Computed values

Ba8RhP3I4 (R-3m) was studied in r²SCAN+rVV10, where its electrons per atom (filled shells, Ba 5p) equals 6.0, its band centre from the valence band top (filled shells, Ba 5p) equals -12.76 eV, its electrons per atom (filled shells, Rh 4d) equals 9.2, its band centre from the valence band top (filled shells, Rh 4d) equals -0.41 eV, its electrons per atom (filled shells, P 3p) equals 5.0 and its band centre from the valence band top (filled shells, P 3p) equals -0.38 eV.